Calculated properties

According to r2SCAN meta-GGA, AlIn₃₂Sc₁₅O₇₂ in No. 143 has a net magnetic moment of 0.00 μB/atom.
At the HSE06 hybrid DFT level, PtY₂BaO₅ in No. 127 shows a computed band gap of 4.06 eV.
According to r2SCAN meta-GGA, the (0001) surface of Ir3Si2 in P-3m1 has a work function of 5.23 eV.
According to RPBE, a (001)-oriented SiAs₄Se₈ surface in No. 81 (remark: on (001), next to As and Se) has a barrier to splitting gaseous H2 in RPBE of 1.537 eV, a transition-state energy for splitting H2 in RPBE of 1.54 eV and an energy of H2's fragments side by side in RPBE of 0.60 eV.